First-principles data

[HSE] Al₇Co [#225], on the lattice of CoPd7: magnetic moment = 0.23 Bohr magnetons per atom